{"formula": "β-Si3N4", "case": "substitutional O impurity at the N site (O_N), isotropic average, 1 × 10²⁰ cm⁻³ defects of charge +1 at the N(2c) site on the C3 axis, excluding scattering by free carriers", "xc": "HSE06 (partly with r²SCAN force constants) + T-matrix and Boltzmann transport", "remark": "the same calculation in r2SCAN missed its lab check on dopants that give free carriers; this method makes the pure crystal's conductivity far too high", "κL (300 K, defect mass perturbation only) [W m-1 K-1]": 203}
{"formula": "amorphous SiO2 with 4.1 OH/nm²", "case": "tetrakis(dimethylamido)hafnium adsorbed on a full inhibitor layer of dichlorodimethylsilane (bound by SiMe2Cl2 + H* → SiC2H6Cl* + HCl; 2.8 per nm²), lateral cell area: 1.45 nm²", "xc": "transition-state theory on optB88-vdW//r²SCAN+rVV10", "remark": "not checked against measurements; one patch of a glass that a learned potential made; the slab has a lower form; with estimated vibrations", "log10 of the rate coefficient for molecular desorption in s⁻¹ at 150 °C": 9.4, "log10 of the rate coefficient for molecular desorption in s⁻¹ at 250 °C": 11.3, "log10 of the rate coefficient for molecular desorption in s⁻¹ at 350 °C": 12.5}
{"formula": "otherwise H-terminated Si(001)-2×1", "case": "band of the antisymmetric Si-H stretch of SiH3 bonded to Ge (2 modes per cell) at the reacting site after the step SiH4(g) → SiH3* + H* (at the two atoms of one dimer (bare Si and bare Ge)), lateral cell size 2.4 nm²", "xc": "rev-vdW-DF2", "remark": "not checked against measurements; the product may have lower forms", "IIR per cell (E ⊥ surface) [km/mol]": 10}
{"formula": "MoOI(a) → MoO(a) + I(a) on the Mo(111) facet", "xc": "rev-vdW-DF2", "d(Mo–I) at the transition state for the bond being cleaved [Å]": 4.29, "absolute value of the transition-state imaginary frequency, frozen slab [1/cm]": 31, "q_ads(TS), net Bader charge [e]": -1.22, "zero-point energy correction to the forward activation energy [eV]": -0.01}
{"formula": "the reaction CH3CHCHC* → CH2CHCHC* + H* on Si-terminated CoSi2(111)", "xc": "harmonic transition-state theory on optB88-vdW//rev-vdW-DF2", "remark": "the same calculation in rev-vdW-DF2 missed its lab check on barriers", "log10 of the rate constant of the forward reaction in s⁻¹ at 200 °C": 1.7, "log10 of the rate constant of the forward reaction in s⁻¹ at 300 °C": 3.7, "log10 of the rate constant of the forward reaction in s⁻¹ at 400 °C": 5.2, "log10 of the reverse rate constant in s⁻¹ at 300 °C, per site at unit coverages": 6.1}
{"formula": "titanium at a Σ5 coincidence-site-lattice symmetric tilt boundary in fcc Cu, (210) plane and [001] tilt axis", "case": "on Cu sites, solute coverage 1.17 atoms/nm²", "xc": "r²SCAN + Landauer transport", "remark": "this method missed its lab check on pure metals' clean boundaries; the solute changed the boundary's structure; may not be converged", "excess specific resistance relative to the clean boundary [fΩ m²]": 0.16, "RA product [fΩ m²]": 0.301, "mean electron reflection probability [%]": 25.9, "area-normalized Landauer conductance [×10¹⁵ S/m²]": 0.8584}
{"formula": "substrate-free Hf0.5Zr0.5O2 film with a thickness of 5 cation layers, cut parallel to the (111) plane of the polar Pca21 crystal", "case": "P ∥ c, alt. Hf/Zr planes, O swapped for 2 F on both sides, 4× per side per 45 Å²", "xc": "r²SCAN+rVV10", "remark": "not checked against measurements", "⟨d_bond⟩ in cation layer 1 from the P+ face [Å]": 2.096, "⟨d_bond⟩ in cation layer 2 from the P+ face [Å]": 2.135, "⟨d_bond⟩ in cation layer 3 from the P+ face [Å]": 2.127, "⟨d_bond⟩ in cation layer 4 from the P+ face [Å]": 2.118, "⟨d_bond⟩ in cation layer 5 from the P+ face [Å]": 2.108}
{"formula": "free pair of neutral nickel and osmium atoms", "case": "screened-to-unscreened ratio of the internuclear potential, for the lowest state found", "xc": "scalar-relativistic r²SCAN", "remark": "not checked against measurements", "screening function at an interatomic distance of 0.35 Å": 0.0862, "screening function at an interatomic distance of 0.4 Å": 0.0665, "screening function at an interatomic distance of 0.45 Å": 0.0522, "screening function at an interatomic distance of 0.5 Å": 0.0417, "screening function at an interatomic distance of 0.6 Å": 0.0266, "screening function at an interatomic distance of 0.7 Å": 0.0167}